The (130) surface of Y3GaO (space group Cmcm) (ending in Ga over Y) was studied in r²SCAN, where its surface energy equals 1.09 J/m2.
Within r2SCAN+U, a (101)-oriented surface of Rb2CrF5 (space group No. 62) (Rb termination above 2 F) is found to have a surface energy of 0.30 J/m2.